Simulation summary

CH4 on the fluorinated (001) surface of monoclinic ZrO2 carrying 7.5 bridging F atoms per nm², coverage 0.93 per nm², intact by HSE06-D3//r2SCAN+rVV10 (remark: not checked against measurements) → E_ads (negative for stable adsorption) -0.28 eV
SiH2Cl2 adsorbed on AlN(10-10), with one F on each top Al and one H on each top N, coverage 1.08 per nm², intact by RPBE-D3//r2SCAN+rVV10 (remark: not checked against measurements; at best metastable, as a reacted form is lower in r2SCAN+rVV10) → E_ads (negative for stable adsorption) -0.43 eV
SiCl4 on CoSi(100) with mixed Co/Si termination and an iPr-dad precoverage of 0.6 per nm², 1.56 nm² cell, iPr-dad: 1,4-diisopropyl-1,4-diazabutadiene by r2SCAN+rVV10//rev-vdW-DF2 (remark: the same calculation in rev-vdW-DF2 missed its lab check on clean surfaces; the slab's lower magnetic state isn't used) → adsorption energy (negative values indicate binding) -0.79 eV
acetylacetone (enol) adsorbed on Si(111), with one OH on each top Si atom, coverage 0.87 per nm², intact by HSE06-D3//r2SCAN+rVV10 (remark: not checked against measurements; an idealized termination) → E_ads (negative for stable adsorption) -0.79 eV
Si2Cl6 on the hydroxylated (001) facet of monoclinic-phase HfO2 bearing 7.6 bridging OH nm⁻², coverage 0.95 per nm², intact by rev-vdW-DF2//r2SCAN+rVV10 (remark: not checked against measurements; partly dissociated, with a bond stretched by over 18%) → E_ads (negative for stable adsorption) -1.80 eV
SiMe4 adsorbed on bare InP(110), coverage 0.68 per nm², intact by RPBE-D3//r2SCAN+rVV10 (remark: the same calculation in r2SCAN+rVV10 missed its lab check) → E_ads (negative for stable adsorption) -0.41 eV
SiH3CH3 adsorbed on the silicon-terminated (112) face of tetragonal WSi2 already carrying 14.5 silicon adatoms per square nanometer, 1.24 nm² cell by r2SCAN+rVV10//rev-vdW-DF2 (remark: the same calculation in rev-vdW-DF2 missed its lab check on clean surfaces; the surface itself rearranges; the layer rearranges into a lower form than its reference; an adsorbed state may be short-lived; the search may have missed a lower arrangement of the layer) → adsorption energy (negative values indicate binding) -0.58 eV, adsorption energy difference from the bare surface (positive if weaker) -0.27 eV
CO/fluorinated MgO(111), 13.1 nm⁻² bridging F, coverage 1.09 per nm², intact by r2SCAN+rVV10 (remark: not checked against measurements) → E_ads (negative for stable adsorption) -0.10 eV
Al(CH3)3 adsorbed on Rh(111) precovered with 1.3 acac per nm², 1.57 nm² cell, acac: acetylacetonate by RPBE//rev-vdW-DF2 (remark: the same calculation in rev-vdW-DF2 missed its lab check on clean surfaces) → adsorption energy (negative values indicate binding) -0.60 eV
Ru(C6H6)(chd) adsorbed on Al-terminated RuAl(100) precovered with 1.2 chd per nm², 1.61 nm² cell, chd: 1,3-cyclohexadiene by RPBE//rev-vdW-DF2 (remark: the same calculation in rev-vdW-DF2 missed its lab check on clean surfaces) → adsorption energy (negative values indicate binding) 0.32 eV, adsorption energy difference from the bare surface (positive if weaker) 0.11 eV
OH/β-Si3N4(0001) with 6.0 nm⁻² Si–H and 6.0 nm⁻² NH, coverage 0.67 per nm², intact by RPBE-D3//r2SCAN+rVV10 (remark: not checked against measurements; at best metastable, as a reacted form is lower in r2SCAN+rVV10; a bond of the surface opens) → E_ads (negative for stable adsorption) -1.06 eV
SiCl4 adsorbed on Si-terminated tetragonal MoSi2(112) precovered with 3.6 (Cp) per nm², 1.65 nm² cell by r2SCAN+rVV10//rev-vdW-DF2 (remark: the same calculation in rev-vdW-DF2 missed its lab check on clean surfaces; the search may have missed a lower arrangement of the layer) → adsorption energy (negative values indicate binding) -0.40 eV
MoF5 adsorbed on silicon-terminated Mo3Si(110) after deposition of 8.9 at./nm² of silicon, 1.35 nm² cell by RPBE//rev-vdW-DF2 (remark: the same calculation in rev-vdW-DF2 missed its lab check on clean surfaces) → adsorption energy (negative values indicate binding) -0.76 eV
Ir(CH2CHCH2)3 adsorbed on Ir(100) by optB88-vdW//rev-vdW-DF2 (remark: the same calculation in rev-vdW-DF2 missed its lab check) → adsorption energy (negative values indicate binding) -1.79 eV, formation energy E_f with respect to solid iridium and gaseous CH4 and H2 8.90 eV
ZnEt2 adsorbed on Ge(100)-(2×1), with one SH and one H on each dimer, and every SH on the same side of the row, coverage 0.78 per nm², intact by r2SCAN+rVV10 (remark: not checked against measurements; at best metastable, as a reacted form is lower in r2SCAN+rVV10) → E_ads (negative for stable adsorption) -0.68 eV
O3 adsorbed on GaAs(100)-(2×2), ending in As dimers with one H each, coverage 0.78 per nm², intact by r2SCAN+rVV10 (remark: not checked against measurements; at best metastable, as a reacted form is lower in r2SCAN+rVV10; a bond of the surface opens) → E_ads (negative for stable adsorption) -2.43 eV